Computed values

F-terminated α-Al2O3(0001) (10.2 F/nm²), reaction Al(OCH3)* + 2 F* → Al vacancy + AlF2(OCH3)(g) at a top Al atom (originally bonded to 3 F and 3 O), surface: rebuilt, cell area: 1.37 nm² | HSE06-D3(BJ)//r2SCAN+rVV10 (remark: not checked against measurements; the surface has many rebuilt forms, and lower ones may exist) | E_des of the etch product: 5.60 eV
NiF2(110) facet, reaction NiBr* + F* → Ni vacancy + NiFBr(g) at a top Ni atom (originally bonded to 5 F), surface unit cell of 1.20 nm² | rev-vdW-DF2//r2SCAN+rVV10 (remark: not checked against measurements; a state may be metastable; its electronic state is in doubt) | E_des of the etch product: 3.56 eV
HfF4(-111) facet, reaction HfH2* + 2 F* → Hf vacancy + HfH2F2(g) at a top Hf atom (originally bonded to 6 F), surface unit cell of 1.78 nm² | HSE06-D3(BJ)//r2SCAN+rVV10 (remark: not checked against measurements) | E_des of the etch product: 3.07 eV
m-ZrO2(-111) fluorinated to 18.0 F per nm², reaction Zr(DME)* + 4 F* → Zr vacancy + ZrF4(DME)(g) (DME = 1,2-dimethoxyethane) at a top Zr atom (originally bonded to 6 F; already out on the surface, 6.4 Å from its lattice site), surface: rebuilt, cell area: 1.33 nm² | ωB97M-V//r2SCAN+rVV10 (remark: not checked against measurements; includes a rearrangement of the surface; the surface has many rebuilt forms, and lower ones may exist; the surface is metastable, as it has a lower form) | E_des of the etch product: 3.68 eV
MnCl2(10-14) facet, reaction Mn(OiPr)2* → Mn vacancy + Mn(OiPr)2(g) at a top Mn atom (originally bonded to 5 Cl), surface unit cell of 1.58 nm² | RPBE//r2SCAN+rVV10 (remark: not checked against measurements) | E_des of the etch product: 0.64 eV
5-coordinated surface site of CrF3 (01-12), reaction Cr(CH3)3* → Cr vacancy + Cr(CH3)3(g) at a top Cr atom (originally bonded to 5 F), surface unit cell of 1.27 nm² | RPBE//r2SCAN+rVV10 (remark: not checked against measurements; a state may be metastable; includes a rearrangement of the surface; its electronic state is in doubt) | E_des of the etch product: 0.42 eV
α-AlF3(01-12) (CN = 5 site), reaction Al(OH)* + 2 F* → Al vacancy + AlF2(OH)(g) at a top Al atom (originally bonded to 5 F), surface unit cell of 1.92 nm² | r2SCAN+rVV10 (remark: not checked against measurements) | E_des of the etch product: 6.06 eV
5-coordinated surface site of GaF3 (01-12), reaction GaH3* → Ga vacancy + GaH3(g) at a top Ga atom (originally bonded to 5 F), surface unit cell of 2.01 nm² | ωB97M-V//r2SCAN+rVV10 (remark: not checked against measurements; a state may be metastable) | E_des of the etch product: 2.27 eV
α-PdCl2(110), reaction Pd(C2H5)* + Cl* → Pd vacancy + PdCl(C2H5)(g) at a top Pd atom (originally bonded to 4 Cl), 1.55 nm² cell | rev-vdW-DF2//r2SCAN+rVV10 (remark: not checked against measurements) | E_des of the etch product: 2.91 eV
ZnF2(110) facet, reaction Zn(NMe3)* + 2 F* → Zn vacancy + ZnF2(NMe3)(g) at a top Zn atom (originally bonded to 5 F), surface unit cell of 1.65 nm² | RPBE//r2SCAN+rVV10 (remark: not checked against measurements) | E_des of the etch product: 1.60 eV
β-ZrF4(100) slab with one ZrF4 unit added, reaction Zr(OH)4* → Zr(OH)4(g) at the added Zr atom (originally bonded to 6 F), surface unit cell of 1.54 nm² | r2SCAN+rVV10 (remark: not checked against measurements) | E_des of the etch product: 3.42 eV
clean hexagonal La2O3(0001) surface, reaction LaCl3(CO)2* + 3 H* (on O) → La vacancy holding 3 H + LaCl3(CO)2(g) at a top La atom (originally bonded to 6 O), surface unit cell of 1.20 nm² | HSE06-D3(BJ)//r2SCAN+rVV10 (remark: not checked against measurements; a state may be metastable; the last uptake includes an O atom's return to its site) | E_des of the etch product: 4.93 eV
CuCl2(001), reaction Cu(OH)* + Cl* → Cu vacancy + CuCl(OH)(g) at a top Cu atom (originally bonded to 4 Cl), 1.67 nm² cell | r2SCAN+rVV10 (remark: not checked against measurements; a lower magnetic state may exist) | E_des of the etch product: 3.84 eV
BaF2(111) facet, reaction Ba(HCOO)* + F* → Ba vacancy + BaF(HCOO)(g) at a top Ba atom (originally bonded to 7 F), surface unit cell of 1.48 nm² | rev-vdW-DF2//r2SCAN+rVV10 (remark: not checked against measurements) | E_des of the etch product: 5.03 eV
5-coordinated surface site of FeF3 (01-12), reaction Fe(acac)3* → Fe vacancy + Fe(acac)3(g) at a top Fe atom (originally bonded to 5 F), surface unit cell of 1.33 nm² | rev-vdW-DF2//r2SCAN+rVV10 (remark: not checked against measurements; a state may be metastable; another spin state is close in energy; crowded by its periodic images) | E_des of the etch product: 2.16 eV
SnF4(001), reaction Sn(OCH3)4* → Sn vacancy + Sn(OCH3)4(g) at a top Sn atom (originally bonded to 6 F), 1.65 nm² cell | rev-vdW-DF2//r2SCAN+rVV10 (remark: not checked against measurements; a state may be metastable) | E_des of the etch product: 3.75 eV
FeCl2(10-14) facet, reaction Fe(TMEDA)* + 2 Cl* → Fe vacancy + FeCl2(TMEDA)(g) (TMEDA = tetramethylethylenediamine) at a top Fe atom (originally bonded to 5 Cl), surface unit cell of 1.50 nm² | HSE06-D3(BJ)//r2SCAN+rVV10 (remark: not checked against measurements; includes a rearrangement of the surface; the vacancy's form may be peculiar to r2SCAN+rVV10) | E_des of the etch product: 2.96 eV
CuCl(110), reaction Cu(acac)* → Cu vacancy + Cu(acac)(g) at a top Cu atom (originally bonded to 3 Cl), 1.60 nm² cell | HSE06-D3(BJ)//r2SCAN+rVV10 (remark: not checked against measurements; the whole slab distorted, so it may not be the real surface) | E_des of the etch product: 2.36 eV
fluorinated rutile SnO2(110) slab with 9.3 surface F per nm², reaction Sn(C2H5)3* + F* → Sn vacancy + SnF(C2H5)3(g) at a top Sn atom (originally bonded to 5 O and 1 F), surface unit cell of 1.29 nm² | RPBE//r2SCAN+rVV10 (remark: not checked against measurements; a state may be metastable; sensitive to the slab's thickness) | E_des of the etch product: 0.44 eV
NiCl2(10-14) facet, reaction Ni(acnac)* + Cl* → Ni vacancy + NiCl(acnac)(g) (acnac = 4-iminopent-2-en-2-olate) at a top Ni atom (originally bonded to 5 Cl), surface unit cell of 1.44 nm² | ωB97M-V//r2SCAN+rVV10 (remark: not checked against measurements; another spin state is close in energy) | E_des of the etch product: 3.06 eV
SrF2(111) facet, reaction Sr(en)* + 2 F* → Sr vacancy + SrF2(en)(g) (en = ethylenediamine) at a top Sr atom (originally bonded to 7 F), surface unit cell of 1.29 nm² | HSE06-D3(BJ)//r2SCAN+rVV10 (remark: not checked against measurements) | E_des of the etch product: 6.19 eV